First-principles data

According to r²SCAN, F at the Σ7 (321)[-111] symmetric tilt grain boundary in fcc Ir (substituting for Ir 1.2 Å from the boundary plane, one solute atom per 0.83 nm²) (remark: this method missed its lab check) has a ΔE$_{seg}$ (bulk Ir substitutional reference, negative = exothermic segregation) of -1.17 eV.